First-principles data

TASK on r²SCAN geometries predicts that BAs:S (F-43m, [S] = 2.3×10²¹ cm⁻³, 6.25% of the As sublattice) (neutral dopants in a periodic supercell, undoped r2SCAN lattice parameters, without SOC) (remark: the same calculation in HSE06 missed its lab check) has an optical effective mass of the electrons of 0.400 m_e and a unscreened plasma energy of 2.81 eV. LAK on r²SCAN geometries gives MgZnO2 (Pmc21) with Ce on 12.5% of the Mg sites (2.6×10²¹ cm⁻³) (ordered alloy, periodic array of neutral dopants, at the undoped r2SCAN lattice, no spin-orbit coupling) (remark: the same calculation in HSE06 missed its lab check; the mass is rough, as the band is strongly mixed) an optical effective mass of the electrons of 0.723 m_e and a unscreened plasma energy of 2.25 eV. LAK on r²SCAN geometries predicts that InSb (F-43m) with S replacing 3.12% of the Sb atoms (4.5×10²⁰ cm⁻³) (periodically arranged neutral impurities, cell dimensions from r2SCAN+rVV10 for the undoped crystal, no spin-orbit interaction) (remark: the same calculation in HSE06 missed its lab check; the sampled k-points may miss some valleys) has an optical effective mass of the electrons of 0.190 m_e and a unscreened plasma energy of 1.81 eV. r2SCAN gives Se-substituted 3C-SiC (F-43m) at a doping level of 1.5×10²¹ atoms/cm³ (3.12% of C lattice positions) (neutral dopants in a periodic supercell, undoped r2SCAN lattice parameters, without SOC) (remark: the same calculation in HSE06 missed its lab check; the mass is rough, as the band is strongly mixed) an optical effective mass of the electrons of 0.412 m_e and a unscreened plasma energy of 3.18 eV. r2SCAN predicts that Zn2SnO4 (P4122) with 1.56% of the O atoms replaced by H (7.7×10²⁰ cm⁻³) (periodic dopant array (neutral), site among 3 Zn and 1 Sn, lattice not relaxed for doping (undoped r2SCAN), site symmetry 1, without SOC) (remark: the same calculation in HSE06 missed its lab check) has an optical effective mass of the electrons of 0.473 m_e and a unscreened plasma energy of 1.50 eV. LAK on r²SCAN geometries gives InSb (F-43m) with Sn replacing 6.25% of the In atoms (9.0×10²⁰ cm⁻³) (periodically arranged neutral impurities, cell dimensions from r2SCAN+rVV10 for the undoped crystal, no spin-orbit interaction) (remark: the same calculation in HSE06 missed its lab check; the mass is rough, as the band is strongly mixed; the sampled k-points may miss some valleys) an optical effective mass of the electrons of 0.210 m_e and a unscreened plasma energy of 2.43 eV. TASK on r²SCAN geometries gives In2O3 (Ia-3) with Sb on 3.12% of the In sites (9.5×10²⁰ cm⁻³) (periodic array of neutral dopants, site beside 6 O, at the undoped r2SCAN lattice, site symmetry -3, no spin-orbit coupling) (remark: the same calculation in HSE06 missed its lab check; another form is close in energy, and other methods may prefer it) an optical effective mass of the electrons of 0.463 m_e and a unscreened plasma energy of 2.39 eV. LAK on r²SCAN geometries predicts that Zn2SnO4 (P4122) with 12.5% of the Zn sites occupied by Mo (3.1×10²¹ cm⁻³) (periodic supercell, dopant charge state q = 0, site next to 6 O, undoped r2SCAN cell parameters, SOC not included) (remark: the same calculation in HSE06 missed its lab check) has an optical effective mass of the electrons of 0.648 m_e and a unscreened plasma energy of 2.56 eV.